Q: What does HSE06 hybrid DFT give for Ag at a substitutional site in diamond cubic Si [Fd-3m, #227] (charge -1, spin 1, about C3v symmetry, nucleus: Si with 4 Si at 2.36 Å, 7.69 Å from the atom with the most spin, mean of 6 alike) (remark: the ground state is unsure)?
A: The Voronoi spin population of the atom is 0.014 electrons, the atomic s spin population ρs (PAW sphere) is 0.001 electrons and the p-projected spin magnetization within the atom's PAW sphere is 0.006 electrons.

Q: What does HSE06 hybrid DFT give for a native P interstitial in zincblende GaP (charge 0, spin 1/2, about Cs symmetry, nucleus: P with 4 Ga at 2.36 to 2.39 Å, 3.12 Å from the atom with the most spin, mean of 2 alike)?
A: The Voronoi spin population of the atom is 0.023 electrons, the atomic s spin population ρs (PAW sphere) is 0.005 electrons, the p-projected spin magnetization within the atom's PAW sphere is 0.010 electrons and the integrated d spin density inside the atomic PAW sphere is 0.001 electrons.

Task: estimate the r2SCAN on HSE06 geometries result for Au replacing Hf in baddeleyite-type HfO2 (charge 0, spin 1/2, about C1 symmetry, nucleus: Hf with 7 O at 2.04 to 2.25 Å, 3.49 Å from the atom with the most spin) (remark: this charge is never the stable one).
Answer: Voronoi spin population of the atom -0.001 electrons

Q: What does DD-PBE0 on HSE06 geometries give for Zn on Si's site in 4H-SiC [P63mc] (4H polytype, charge 0, spin 1, on the hexagonal site of Si, about Cs symmetry, nucleus: Si with 4 C at 1.87 to 1.90 Å, 1.87 Å from the atom with the most spin)?
A: The Voronoi spin population of the atom is 0.009 electrons.

Q: What does PBEsol on HSE06 geometries give for the vacancy-F pair (V_Ge–F_i) in zincblende SiGe [F-43m, #216] (an ordered alloy, charge -1, spin 1, about Cs symmetry, nucleus: Si with 4 Ge at 2.39 to 2.40 Å, 2.39 Å from the atom with the most spin, mean of 2 alike)?
A: The Voronoi spin population of the atom is 0.037 electrons.

Q: What does r2SCAN on HSE06 geometries give for Cr replacing Ga in Ga1 In1 O4 Zn1 [P2/m, #10] (Ga and Zn ordered in rows, charge 0, spin 3/2, about Cs symmetry, nucleus: Cr with 5 O at 1.90 to 2.04 Å, part of the defect and with the most spin)?
A: The Voronoi spin population of the atom is 2.769 electrons.

Task: estimate the HSE06 hybrid DFT result for F on O's site next to a vacancy of Zn in wurtzite ZnO [P63mc] (charge +1, spin 1, about Cs symmetry, nucleus: F with 3 Zn at 2.05 to 2.06 Å, part of the defect, 3.61 Å from the atom with the most spin).
Answer: Voronoi spin population of the atom 0.001 electrons and p-projected spin magnetization within the atom's PAW sphere 0.001 electrons

Q: What does DD-PBE0 on HSE06 geometries give for interstitial Au in α-quartz SiO2 [P3221] (charge +2, spin 1/2, about C2 symmetry, nucleus: Au with 2 O at 2.04 Å, part of the defect and with the most spin)?
A: The Voronoi spin population of the atom is 0.665 electrons.

Task: estimate the r2SCAN on HSE06 geometries result for a vacancy of O next to a vacancy of Zr in HfZrO4 [Pc] (polar orthorhombic phase, Hf and Zr in alternate (001) planes, charge -3, spin 1/2, on the O site with 1 Hf and 2 Zr at a mean 2.11 Å, about C1 symmetry, nucleus: Hf with 6 O at 2.02 to 2.22 Å, 3.53 Å from the atom with the most spin).
Answer: Voronoi spin population of the atom 0.292 electrons

Q: What does DD-PBE0 on HSE06 geometries give for a native P interstitial in zincblende InP (charge +2, spin 1/2, about C3v symmetry, nucleus: In with 4 P at 2.54 to 2.63 Å, 3.42 Å from the atom with the most spin, mean of 3 alike) (remark: this charge is never the stable one)?
A: The Voronoi spin population of the atom is 0.017 electrons.

Q: What does DD-PBE0 on HSE06 geometries give for the Ge-vacancy pair (Ge_Si–V_Si) in beta-Si3N4 [P6_3/m, #176] (charge -1, spin 1/2, about C1 symmetry, nucleus: Si with 4 N at 1.69 to 1.74 Å, 1.69 Å from the atom with the most spin)?
A: The Voronoi spin population of the atom is 0.011 electrons.

Q: What does PBEsol on HSE06 geometries give for the O-vacancy pair (O_As–V_Ga) in zincblende GaAs (charge -1, spin 1/2, about Cs symmetry, nucleus: As with 4 Ga at 2.45 to 2.47 Å, 4.16 Å from the atom with the most spin, mean of 2 alike, the higher in isotropic coupling's size of 2 such)?
A: The Voronoi spin population of the atom is 0.026 electrons.

Q: What does HSE06 hybrid DFT give for an oxygen divacancy (V_O–V_O) in m-ZrO2 (charge -1, spin 1/2, on the O site with 4 Zr at a mean 2.21 Å and the O site with 4 Zr at a mean 2.21 Å, about Ci symmetry, nucleus: Zr with 6 O at 2.05 to 2.29 Å, 3.36 Å from the atom with the most spin, mean of 2 alike)?
A: The Voronoi spin population of the atom is 0.055 electrons, the atomic s spin population ρs (PAW sphere) is 0.002 electrons and the integrated d spin density inside the atomic PAW sphere is 0.033 electrons.

Task: estimate the DD-PBE0 on HSE06 geometries result for the Si vacancy in Hf1 O4 Si1 [I4_1/amd, #141] (charge -2, spin 1, about C2 symmetry, nucleus: Hf with 8 O at 1.93 to 2.37 Å, 4.42 Å from the atom with the most spin, mean of 2 alike) (remark: this charge is never the stable one).
Answer: Voronoi spin population of the atom 0.002 electrons

Task: estimate the r2SCAN on HSE06 geometries result for N replacing O in rutile SnO2 [P4_2/mnm, #136] (charge +2, spin 1/2, about C1 symmetry, nucleus: Sn with 5 O at 2.02 to 2.06 Å and 1 N at 2.25 Å, 2.25 Å from the atom with the most spin) (remark: this charge is never the stable one).
Answer: Voronoi spin population of the atom -0.005 electrons

Task: estimate the HSE06 hybrid DFT result for a vacancy of O next to a vacancy of O in cubic Y2O3 [Ia-3] (charge -1, spin 1/2, about C2 symmetry, nucleus: Y with 5 O at 2.28 to 2.31 Å, 3.96 Å from the atom with the most spin, mean of 2 alike).
Answer: Voronoi spin population of the atom 0.102 electrons, atomic s spin population ρs (PAW sphere) 0.008 electrons, p-projected spin magnetization within the atom's PAW sphere 0.013 electrons and integrated d spin density inside the atomic PAW sphere 0.037 electrons